Calculated properties

When cleavage of SiH3Cl* into SiH2Cl* + H* on a TaSi2(10-12) slab terminated by Si and pre-covered by 7.9 CH3O per nm² (1.53 nm² cell) is calculated with RPBE//rev-vdW-DF2 (remark: the surface itself rearranges; an adsorbed state may be short-lived; it may split as it lands; the layer has a lower arrangement that the search missed; the saddle has no imaginary mode on a rigid slab; the search may have missed a lower arrangement of the layer; may include a further rebuilding of the surface; the saddle is mainly another motion than the bond's breaking; the reactant is unbound in this method, so this means little), the activation barrier from the adsorbed reactant is 0.15 eV.

When an unsupported 8-cation-layer ZrO2 (210) slab cleaved from the antipolar Pbca phase (indexed on a 10.1 × 5.3 × 5.1 Å cell, with 3 H2O taken up on each face per 74 Å² cell) is calculated with one-shot HSE06 on r2SCAN+rVV10 orbitals and geometries (remark: not checked against measurements; sensitive to the arrangement of H), the change in ionisation energy from the bare film (from the bulk band edge, mean of both faces) is 0.35 eV.

We ran r2SCAN+rVV10 on the band of the rock of CH3 bonded to Si (mixed with the antisymmetric Si-C stretch of CH3 bonded to Si; motion of the slab's own bonds; the 3rd highest in wavenumber of 3 such; 9 modes per cell) on α-cristobalite SiO2(101) with 2.4 OSiMe3 and 2.4 OH per nm² (1.6 nm² cell) (remark: one of several forms of this termination; less sure, as it couples to atoms that were held) and found that its share of the named motion in the band is 46 %.

When the etch step (*Ge)(*GeH)GeF2 → the surface without it + GeF2(g) (GeF2 leaving; once the site has reacted with 1 HF) on Ge(110), with one H on each top Ge atom (1.36 nm² cell) is calculated with HSE06-D3(BJ)//r2SCAN+rVV10 with a ωB97M-V cluster correction (remark: r2SCAN+rVV10 missed its lab check on barriers), the activation barrier is 1.74 eV and the reverse barrier (from the adsorbed products) is 0.98 eV.

When an O atom (bonded to 4 Zn; 2.71 Å from the defect) at interstitial H (charge +1; as a hydroxyl; nearest metals Zn at 2.2 Å, Zn at 2.3 Å, Zn at 2.5 Å, Zn at 2.8 Å and Zn at 2.9 Å) in amorphous In-Zn mixed oxide with a molar In-to-Zn ratio of 1:5 is calculated with r2SCAN (remark: such values missed their lab check; a learned potential made the glass), the quadrupole coupling C_Q of ¹⁷O is -1.91 MHz and the field-gradient asymmetry η is 0.53.

When fluorine trapped by the silicon vacancy in vanadium disilicide (P6_222) (F next to 2 V and 4 Si, including the vacancy's formation, F taken from HF with release of H2, removed Si referred to the pure element) is calculated with PBEsol on rescaled r2SCAN geometries (remark: not checked against measurements), the solution energy (without zero-point energy) is 3.70 eV and the solution energy (with zero-point energy from r2SCAN) is 3.64 eV.

When 4H-SiC (P63mc) with Ti on 6.25% of the Si sites (3.0×10²¹ cm⁻³) (periodic array of neutral dopants, site beside 4 C (quasi-cubic), at the undoped r2SCAN lattice, site symmetry 3m) is calculated with r2SCAN (remark: not checked against measurements; another form is close in energy, and other methods may prefer it), the mean nearest-neighbor distance of Ti is 1.988 Å, the shortest nearest-neighbor distance of Ti is 1.978 Å, the longest nearest-neighbor distance of Ti is 2.018 Å, the displacement of Ti from the lattice site is 0.02 Å, the mean nearest-neighbor distance of the replaced atom in the undoped host is 1.885 Å and the mean linear lattice strain if the cell were freed is 0.557 %.

When an excess Bi atom in non-crystalline Ti42Si8N50 (relaxed from the largest voids, mean over sites) is calculated with RPBE on r2SCAN geometries (remark: the same calculation in r2SCAN missed its lab check; a learned potential made the glass; other atoms move most in some hops; single hops understate the barrier to diffusion), the barrier of the easiest single hop is 2.98 eV and the solution energy at the easiest hop's saddle (against bulk Bi) is 4.28 eV.

We ran RPBE on r2SCAN geometries on interstitial lithium (Li(i)) diffusion in hafnium diboride (P6/mmm) (remark: not checked against measurements; may not be converged with the cell's size) and found that its solution energy at the highest saddle (against bulk Li) is 7.42 eV.

We ran B3LYP-D4/C-PCM on the first saddle point for HF2⁻-driven Ga-N bond cleavage in Ga(OH)2(H2O)-NHGa(OH)2(H2O), a cluster model for GaN, with the NH4⁺ cation, in aqueous solution (3 further explicit waters, etchant at 1 mol/L, its parts already together, a path on which the metal first binds the new group; at this point: Ga-F forms) and found that its magnitude of the imaginary frequency is 66 cm-1.

We ran optB86b-vdW on a PtSe2-supported PtSSe layer (Se-Pt-S bottom to top) under the AbC AcB → AbC BaC sliding transition (sites lettered from the bottom, anions in capitals, strained to a common lattice) (remark: not checked against measurements; sensitive to the choice of valence shells) and found that its interlayer binding energy (in AbC BaC stacking) is 23.90 meV/Å², its sliding barrier (out of AbC BaC stacking) is 28.53 meV per unit cell, its sliding barrier per area (out of AbC BaC stacking) is 2.451 meV/Å², its sliding barrier (out of AbC AcB stacking) is 26.31 meV per unit cell and its peak interlayer shear stress (out of AbC BaC stacking) is 586 MPa.

When Mg at the Rh(111)/TaN(0001) coincidence interface with Ta-terminated WC-type TaN (one solute atom per 1.00 nm², matched at 16:13 surface cells, rotated by 13.9°, TaN strained by 1.5% and 1.5%) is calculated with r2SCAN (remark: this method missed its lab check; an idealized interface, with no sites tried inside the TaN; the host has moments that may be an artifact; the conductor would break within itself first), the Rice-Wang change in the work of separation per solute atom (negative if embrittling) (solute on the Rh fracture surface) is -0.63 eV and the change in the work of separation per area (solute on the Rh fracture surface) is -0.10 J/m².

We ran r2SCAN+rVV10 on sphalerite-structure AlN:(Be,Hf) with 8.33 at.% Be and 8.33 at.% Hf relative to all cations (stress-free, one quasi-random Al40Be4Hf4N48 cell) and found that its effective coordination number of N is 4.0 and its mean bond length of N is 1.897 Å.

When Sb-for-Ni substitution in amorphous Ni50Ta50 (mean over sites) is calculated with r2SCAN (remark: not checked against measurements; a learned potential made the glass; some hops end in hardly any well; only 2 sites gave a value; sites were chosen for an easy hop of the host's atom), the barrier to hop into a neighbouring Ni vacancy is 1.40 eV.

We ran HISS on a twofold-coordinated N with a dangling bond (bonded to two Si) near the Si3N4/Si(001) interface (0.0 Å into the Si from interface 2, total charge -1, reaction: N-H + H in a bond of the channel → bare N + H2) (remark: one path at one site in one model; the bonds that change differ from those named; not checked against measurements) and found that its energy of the initial state relative to the neutral dangling bond alone, H2 in the gas and an electron at the conduction edge of Si is -1.65 eV and its energy of the transition state relative to the neutral dangling bond alone, H2 in the gas and an electron at the conduction edge of Si is -0.30 eV.

We ran RPBE//r2SCAN+rVV10 on the reaction SiH2Cl2 → SiH2Cl* + Cl* (dissociative adsorption) on bare amorphous InGaZnO4 (1.16 nm² cell) (remark: not checked against measurements; one patch of a glass that a learned potential made) and found that its adsorption energy before reaction (negative if bound) is -0.30 eV.